## PrAgAl3 in I4mm, under biaxial strain of +1.5% in the (100) plane, other dimensions fixed
PET-OMat-S (machine-learned potential) results
energy relative to the unstrained cell: 5.093 meV/atom
mean in-plane stress, positive in tension: 2.520 GPa

## Ga2AlB2P5 in R3m, -2% uniaxial deformation along [0001]
PET-OMAD-S (machine-learned potential) results
energy relative to the unstrained cell: 4.391 meV/atom
uniaxial stress, positive in tension: -4.266 GPa

## NaAg2AlCl6 in R3, biaxial ε∥ = +2.4%, (10-10) plane
PET-MAD-S 1.6 (machine-learned potential) results
energy relative to the unstrained cell: 3.253 meV/atom
mean in-plane stress, positive in tension: 0.952 GPa

## Sc3CoPt2 in P4/mmm, -1.5% biaxial strain in the (001) plane
CHGNet 0.3.0 (machine-learned potential) results
remark: doubtful: it relaxed to a cell whose proportions differ from the given one's by over 8%
energy relative to the unstrained cell: 0.072 meV/atom
mean in-plane stress, positive in tension: -0.172 GPa

## σ-Ta2Al, biaxial ε∥ = -2.4%, (001) plane
EAM (force field) results
energy relative to the unstrained cell: 17.69 meV/atom
mean in-plane stress, positive in tension: -6.650 GPa

## Hg3Zn2S5 in I-4m2, -0.5% uniaxial strain along [001]
DFT (PBEsol) results
energy relative to the unstrained cell: 0.066 meV/atom
uniaxial stress, positive in tension: -0.177 GPa

## W3MoCu2Al10 in P4/mmm, +1% biaxial strain in the (001) plane
DFT (PBEsol) results
energy relative to the unstrained cell: 3.267 meV/atom
mean in-plane stress, positive in tension: 3.644 GPa

## In2AlGa2P4As in Cm, -1.2% uniaxial strain along [100]
PET-OMat-S (machine-learned potential) results
energy relative to the unstrained cell: 1.153 meV/atom
uniaxial stress, positive in tension: -1.326 GPa

## NaScS2 in R-3m, -3% uniaxial deformation along [11-20]
DFT (PBEsol) results
energy relative to the unstrained cell: 6.283 meV/atom
uniaxial stress, positive in tension: -3.337 GPa

## GdPd2Si2 in I4/mmm, -4.5% strain along the [001] axis, no transverse cell relaxation
CHGNet 0.3.0 (machine-learned potential) results
energy relative to the unstrained cell: 18.75 meV/atom
uniaxial stress, positive in tension: -8.658 GPa

## CoNi2 in C2/m, -3% uniaxial deformation along [010]
PET-OMat-S (machine-learned potential) results
energy relative to the unstrained cell: 4.656 meV/atom
uniaxial stress, positive in tension: -4.462 GPa

## CaV2O6 in C2/m, under biaxial strain of +2.4% in the (001) plane, other dimensions fixed
DFT (r2SCAN) results
energy relative to the unstrained cell: 5.130 meV/atom
mean in-plane stress, positive in tension: 2.708 GPa